* tetragonal BaPrMn$_2$O$_6$ (barium praseodymium manganese oxide) (No. 123): r2SCAN+U (remark: 4f moments left out) d ln M/d ln V 0.48, bulk modulus −V(∂P/∂V) 177 GPa